Formula, System, Method, Remark, Participation of the named motion in the band [%]
hydroxylated (101) face of α-cristobalite SiO2 with 4.9 OH nm⁻² present as single silanols, "band of the symmetric Si-O stretch of O bonded to two Si (mixed with the motion of the slab's own bonds; one mode per cell) at the reacting site after the step O-H* + SiPh(OMe)3 → O-SiPh(OMe)2* + MeOH, lateral cell size 1.6 nm²", r2SCAN+rVV10, "the product may have lower forms; less sure, as it couples to atoms that were held", 30